Crystal  Symmetry  Case  Functional  Remark  Result
MgZn3Se4  P-43m, no. 215  Te substitutional on Se, chemically ordered alloy, growth conditions giving the lowest formation energy, Δμ(Te) = 0 eV, Δμ(Se) = -0.56 eV with respect to elemental Te and Se  r2SCAN with HSE06 band edges  not checked against measurements  defect formation energy of the +2 charge state for EF at the valence band edge 0.51 eV; defect formation energy of the 0 charge state for EF at the valence band edge 0.22 eV
Si2Cl6 adsorbed on Si-terminated tetragonal MoSi2(112) precovered with 8.1 CO per nm²  -  1.24 nm² cell  rev-vdW-DF2  this method missed its lab check on clean surfaces; the surface itself rearranges; the layer rearranges into a lower form than its reference; an adsorbed state may be short-lived; the layer has a lower arrangement that the search missed; may include a further rebuilding of the surface  adsorbate binding energy (negative = attractive) -0.52 eV; weakening of adsorption relative to the clean surface (positive if weaker) 0.06 eV
diamond-cubic Ge  Fd-3m  interstitial Ti, at the measured lattice, charge +1, spin 3/2, about Td symmetry, nucleus: Ge with 4 Ge at 2.45 Å, 6.19 Å from the atom with the most spin, mean of 12 alike  HSE06  -  integrated spin magnetization in the atom's Voronoi volume 0.004 electrons; Ns↑ − Ns↓ in the atom's PAW sphere 0.001 electrons; local p-channel spin population (PAW-sphere projection) 0.001 electrons
baddeleyite-type HfO2  -  complex formed by F in an interstitial position and a Nb substitutional on Hf, lowest-energy configuration for each charge state  r2SCAN  the supercell may bias an open shell's anisotropy; not checked against measurements  lowest eigenvalue of the elastic dipole tensor in charge state -1, with the Fermi level at the VBM (positive for lattice expansion) -0.4 eV; P2 (principal elastic dipole components ordered P1 ≤ P2 ≤ P3, positive = expansive), q = -1, EF = E_VBM 2.1 eV; largest principal elastic dipole component, q = -1, Fermi level referenced to and set at the VBM (positive sign for lattice dilation) 5.5 eV
FE KNbO3 (tetragonal, P4mm, (001) orientation) between the Rh-terminated faces of two RhAl(001) electrodes shorted together  -  16 cation planes thick, ending in NbO2 below and KO above, CsCl-type RhAl strained to fit the film, abrupt single-domain model, polarized toward the top interface, reached by spontaneous reversal from the opposite polarity  PBEsol with a finer k-mesh on r2SCAN+rVV10 geometries  the same calculation in HSE06 missed its lab check; the electrode is strained by up to 5.6%; sensitive to the k-mesh; carriers spilled into the film in r2SCAN+rVV10, so barriers and fields reflect a pinned band edge, not the interface  electron barrier height for polarization directed away from the interface -0.05 eV; n-type Schottky barrier with polarisation pointing towards the interface -0.08 eV; hole barrier height for polarization directed away from the interface 1.60 eV; depth of the valence-band maximum below the electrode Fermi level (P toward the interface) 1.63 eV
a-InZnO (In:Zn = 2:1)  -  Zn atom (bonded to 4 O; 2.97 Å from the defect) at interstitial H (charge -1; as H on metal; nearest metals In at 1.8 Å, In at 2.1 Å, In at 2.4 Å, Zn at 3.0 Å and Zn at 3.1 Å)  r2SCAN  such values missed their lab check; a learned potential made the glass; usually not the lowest form at this charge  ⁶⁷Zn C_Q 27.5 MHz; ηQ 0.27
Ag  Fm-3m, no. 225  (111)[-1-12] shear loading, all other σij = 0  PBEsol  not checked against measurements; in r2SCAN an instability sets in before the peak  critical engineering shear strain at the stress peak 24.5 %
TiAlN2  I41/amd  I trapped at a vacancy of Al, I next to 6 N and 1 Ti, one Ti atom moved from its own site to a site of Al, including the vacancy's formation, I taken from HI with release of H2, removed Al referred to the pure element  PBEsol on rescaled r2SCAN geometries  not checked against measurements  heat of solution without zero-point correction 10.51 eV; ΔE_sol (with r2SCAN ZPE correction) 10.53 eV
a-GaZnO (Ga:Zn = 1:2)  -  O atom (bonded to 1 Ga and 3 Zn; 3.99 Å from the defect) at an O vacancy (charge 0; the missing O was bonded to 3 Ga; nearest metals Ga at 1.4 Å, Ga at 1.7 Å, Ga at 2.4 Å, Zn at 3.4 Å and Zn at 3.7 Å)  LAK on r2SCAN geometries  such values missed their lab check; a learned potential made the glass; includes a lasting rearrangement of the glass  electric quadrupole coupling constant C_Q of the O-17 nucleus -2.95 MHz
an As vacancy near the interface of pseudomorphic In0.5Ga0.5As on InP(001)  -  3.7 Å into the In0.5Ga0.5As from interface 1, at a site bonded to 2 Ga + 2 In  HISS  one site in one model; shallow levels aren't counted  stable charge state q for EF anywhere in the In0.5Ga0.5As band gap 1 e
(0001)-oriented wurtzite Zn0.67Mg0.33O between short-circuited aluminum-terminated RhAl(001) electrodes  -  8 cation planes, zigzag-chain ordered alloy of the minority cation, CsCl-type RhAl clamped to the film's in-plane lattice parameter, single-domain film  r2SCAN+rVV10  not checked against measurements  bulk ⟨Δz⟩ (mean out-of-plane polar cation–anion offset) 0.61 angstrom
interstitial N near the interface of SiO2 on Si3N4  -  1.3 Å into the amorphous Si3N4 from interface 1, bonded to 1 N + 1 Si at charge +1, bonded to 1 N + 2 Si at charge -1  HSE06  one site in one model; shallow levels aren't counted  stable defect charge at EF − EV = 0, with EV that of a-Si3N4 1 e; thermodynamically stable charge state for EF at the a-Si3N4 CBM -1 e
In-Ga-Zn oxide (amorphous, 2:1:1 metal atomic ratio)  -  O atom (bonded to 2 In and 1 Ga; to 3 In and 1 Ga without the defect; 1.73 Å from the defect) at interstitial H (charge -1; as a hydroxyl; nearest metals Ga at 2.4 Å, In at 2.5 Å, Ga at 2.7 Å, Zn at 2.7 Å and In at 2.7 Å)  LAK on r2SCAN geometries  such values missed their lab check; a learned potential made the glass; metals trap two of the electrons, and in HSE06 such forms are almost never as stable as charge +1; includes a lasting rearrangement of the glass  electric quadrupole coupling constant C_Q of the O-17 nucleus -3.64 MHz
aqueous-phase hydrolysis of the Si-O linkage by water in the Si(OSiH3)(OH)2-OH cluster representing SiO2  -  pure water, 3 explicit water molecules added, via the associative pathway  PBE0-D3(BJ)/SMD//B3LYP-D4  this method missed its lab check  reactant-complex free energy at 25 °C, referenced to the free reactants 5.6 kJ mol⁻¹; ΔG‡(TS1) vs. separated reactants (Si–O formation, 25 °C) 56.8 kJ mol⁻¹; ΔG for forming the first intermediate, an adduct, from the separate reactants at 25 °C 55.1 kJ mol⁻¹; G(INT2, adduct) − G(separated reactants) at 25 °C 79.2 kJ mol⁻¹; Gibbs free energy of the third intermediate (adduct) relative to the separated reactants at 25 °C 53.9 kJ mol⁻¹; Gibbs free energy of the fourth transition state (Si-O bond cleavage) relative to the separated reactants at 25 °C 58.6 kJ mol⁻¹
GaN  -  complex formed by a Zn substitutional on Ga and a Fe substitutional on Ga, lowest-energy configuration for each charge state  DD-r2SCAN  not checked against measurements  relaxation volume for q = -1, EF at the VBM 3.0 Å³; ΔV_rel (q = -1, EF = EC) -3.0 Å³; sensitivity of the defect formation energy to biaxial tensile strain in the (001) plane, charge state -1, electron chemical potential at the VBM -41 meV/%; formation energy change per unit tensile strain under [100] uniaxial stress, q = -1, EF at the valence band maximum -14 meV/%
amorphous SiO2 with 2.1 OSiMe3 and 2.1 OH per nm²  -  etch step (*O)3Si(OSi(CH3)3) + HF(g) + HF(g) → (*O)3SiF + HF(g) + Si(CH3)3(OH)(g) (HF replacing OSi(CH3)3, with a second HF as the proton's relay), at the Si that starts bonded to O at 1.59, O at 1.61, O at 1.65 and O at 1.65 Å, whose 1.59 Å bond breaks, 1.45 nm² cell  r2SCAN+rVV10  one patch of a glass that a learned potential made; one site of one small amorphous model  Si-F distance at the transition state (a bond that the reaction forms) 2.07 Å; F-H distance at the transition state (a bond that the reaction forms) 1.15 Å; O-H distance at the transition state (a bond that the reaction forms) 1.09 Å; F···H distance in the TS, shorter of the two bonds that break 1.13 angstrom; F-H bond length at the saddle point, longer of two broken bonds 1.29 angstrom; scissile Si–O bond length in the transition structure 1.73 angstrom
NbAl3  I4/mmm, no. 139  Fe diffusion by exchange with a vacancy, substituting for Al, as a complex with a vacant Al site  r2SCAN  not checked against measurements; activation energies built on it missed their lab check  Em in the (001) plane 1.29 eV; upper bound on the 3D migration barrier 1.38 eV; E_saddle,max (solute hops) − E_min (solute–vacancy pair) 1.29 eV
beta-Ga2O3  -  complex formed by H in an interstitial position and a Ga monovacancy, Ga sublattice position coordinated by 4 O atoms, mean separation 1.84 Å, total spin magnetization 1 μB (charge state -1), 0 μB (charge state -2), metastable state of the -2 defect  HISS  the host also self-traps holes; from an extrapolated curve; such barriers missed their lab check, and real ones can be far lower  classical h⁺ capture barrier (CCD curve crossing, q_initial = -2) 0.48 eV
diffusion of the interstitial O along the coincidence interface of Al3Sc(111) with two sheets of graphene  -  commensurate 3:16 surface cells, θ = 30°, ε(graphene) = 1.8%, 1.8%  r2SCAN+rVV10  the same calculation in r2SCAN missed its lab check; an idealized interface  activation energy for migration along [10-1] 1.13 eV; activation energy for migration along [-12-1] 1.13 eV; lowest-direction migration energy relative to bulk 0.55 eV; migration barrier in the easiest direction minus the bulk's, plus the segregation energy -1.08 eV
In-Ga-Zn oxide (amorphous, 5:1:6 metal atomic ratio)  -  O atom (bonded to 3 In and 1 Zn; 2.59 Å from the defect) at interstitial H (charge +1; as a hydroxyl; nearest metals Zn at 2.4 Å, Zn at 2.4 Å, In at 2.6 Å, Ga at 2.7 Å and In at 2.9 Å)  LAK on r2SCAN geometries  such values missed their lab check; a learned potential made the glass  electric quadrupole coupling constant C_Q of the O-17 nucleus 1.98 MHz
In-Ga-Zn oxide (amorphous, 3:2:1 metal atomic ratio)  -  O atom (neighbours Ga at 1.85 Å (which has 4 O), Zn at 1.95 Å (4 O), In at 2.16 Å (5 O)), pristine, quenched model 1, 1 eV broadening, energies calibrated against the measured ZnO peak  LAK with a full core hole on r2SCAN geometries  such values missed their lab check; a learned potential made the glass  energy of the 5th of 5 peaks in the oxygen K-edge X-ray absorption spectrum 545.3 eV
Zr placed in a single Ti vacancy 1.3 Å below the γ-TiAl(110) surface with Al termination  -  4-atom cell indexing  RPBE on rescaled rev-vdW-DF2 geometries  the same calculation in rev-vdW-DF2 missed its lab check on pure metals  E_sub (Zr replacing Ti, solid Zr and Ti as references) -0.01 eV; energy change on moving the impurity to this site from an equivalent site 4.2 Å below the surface -0.08 eV
a-InZnO (In:Zn = 5:1)  -  O atom (bonded to 2 In and 2 Zn; 3.20 Å from the defect) at interstitial H (charge +1; as a hydroxyl; nearest metals Zn at 2.5 Å, Zn at 2.5 Å, In at 2.7 Å, In at 2.7 Å and In at 2.8 Å)  HSE06 on r2SCAN geometries  such values missed their lab check; a learned potential made the glass  electric quadrupole coupling constant C_Q of the O-17 nucleus 4.36 MHz
wet-etch step in which aqueous H2O2 breaks the Y-O bond of the Y2O3 cluster model Y(OH)F(H2O)-OY(OH)2(H2O) while keeping its own O-O bond  -  3 additional explicit H₂O, etchant at 1 mol L⁻¹, path starting with binding of the new group at the metal center  ωB97M-V/SMD//B3LYP-D4  this method missed its lab check; includes the metal's uptake of water; the metal may hold too few waters; forms with a further bridge, which can be much lower, were left out  reactant-complex free energy at 25 °C, referenced to the free reactants -85.0 kJ mol⁻¹; relative Gibbs energy of TS1 (Y-O bond forming and H transfer, 25 °C, separated reactants taken as zero) -68.8 kJ mol⁻¹; ΔG of the intermediate vs. separated reactants (bond intact, new ligand other than H2O on the metal, 25 °C) -105.0 kJ mol⁻¹; Gibbs free energy change ΔG on going from the separated reactants to the second TS (Y–O scission) at 25 °C -60.9 kJ mol⁻¹; Gibbs free energy change from the separated reactants to the product complex at 25 °C -74.5 kJ mol⁻¹
the reaction Sc(MeCp)3* → Sc(cyclo[C(CH2)CHCHCHCH])(MeCp)2* + H* on Al/Sc-terminated Al3Sc(111) precovered with 10.3 Sc per nm²  -  2.03 nm² cell  rev-vdW-DF2  this method missed its lab check on clean surfaces' barriers; the surface itself rearranges; only an estimate, as no saddle converged; a reactant or product has no intact minimum; it binds differently on the clean surface  TS energy shift, covered minus clean surface, gas-referenced -3.25 eV
Si4O5N2 on (001)-oriented Si  -  added P atom (bonded to 3 Si at 2.24 to 2.26 Å; 0.9 Å into the Si from the interface) at a Si dangling bond (backed by three Si, a centre of the Pb family) with P in place of the Si (charge 0; 0.9 Å into the Si from the interface) in a stack  PBEsol ΔSCF on HSE06 geometries  atoms' shifts narrowly missed their lab check; one small model of the interface  P 2p3/2 BE (vs. Si VBM, calibrated to one measured peak) 128.71 eV
cubic BN  -  complex formed by H in an interstitial position and a N monovacancy, charge +1, spin 1/2, about C3v symmetry, nucleus: N with 4 B at 1.54 to 1.56 Å, 2.21 Å from the atom with the most spin, mean of 3 alike  r2SCAN on HSE06 geometries  -  integrated spin magnetization in the atom's Voronoi volume 0.012 electrons
atomic Cl on the Si/Ti-terminated Ti5Si3(0001) surface  -  2.1 Cl atoms/nm², most stable site  rev-vdW-DF2  -  vertical position of Cl above the clean surface's outermost atoms 1.55 angstrom; shortest Cl–Ti distance 2.51 angstrom; Bader charge of the chlorine atom -0.72 e
AlAs  F-43m, no. 216  (110)[1-10] shear loading, all other σij = 0  r2SCAN  -  shear stress based on instantaneous area at a shear strain γ of 21% 5.41 GPa; shear stress based on instantaneous area at a shear strain γ of 24.5% 6.05 GPa; shear stress based on instantaneous area at a shear strain γ of 28% 6.66 GPa; shear stress based on instantaneous area at a shear strain γ of 31.5% 7.24 GPa; shear stress based on instantaneous area at a shear strain γ of 35% 7.67 GPa; shear stress based on instantaneous area at a shear strain γ of 38.5% 7.99 GPa
H atom transfer from adsorbed CHNH2 to the Al-terminated Ni2Al3(10-11) surface, leaving CHNH*  -  -  harmonic transition-state theory on r2SCAN+rVV10//rev-vdW-DF2  the same calculation in rev-vdW-DF2 missed its lab check on barriers  log10 of the forward rate constant in s⁻¹ at 200 °C 2.8; log10 of the forward rate constant in s⁻¹ at 300 °C 4.7; log10 of the forward rate constant in s⁻¹ at 400 °C 6.0; log10 of the reverse rate constant in s⁻¹ at 300 °C, per site at unit coverages -5.2
near-interface Si dangling bond (3 × N back bonds) with SH added, Si3N4 on polar GaN faces  -  amorphous Si3N4 on GaN(000-1) (N face), interface no. 2, 5.1 Å from the interface into the Si3N4  HSE06  one site in one model; a metastable level; a lower structure may be missing; the defect moves or rebonds away from this site; the carrier is trapped on other atoms nearby; this method missed its lab check  E(+1/0) − EV, with EV of GaN 1.05 eV
gaseous MgCp(NEt2)  -  name: (cyclopentadienyl)(diethylamido)magnesium  ωB97M-V//ωB97X-D3(BJ)  the ion is at best metastable  Mg 3s weight in the excess-electron MO of the relaxed anion 56 %; residual weight of the relaxed anion's extra-electron orbital after projecting out the occupied free-atom shells 32 %; r.m.s. radius of the attached electron's orbital in the geometry-optimised anion 2.8 angstrom